According to DD-PBE0 on HSE06 geometries, Zn incorporated on the B sublattice in c-BN (charge +1, spin 1, about C3v symmetry, nucleus: B with 4 N at 1.54 to 1.57 Å, 1.54 Å from the atom with the most spin, mean of 6 alike) has a ¹¹B isotropic HFCC of -6.73 MHz, a ¹¹B anisotropic hyperfine constant b (A∥ = a + 2b) of 0.85 MHz, an e²qQ/h for ¹¹B of 0.29 MHz and a Voronoi atomic spin population ρ of 0.000 electrons.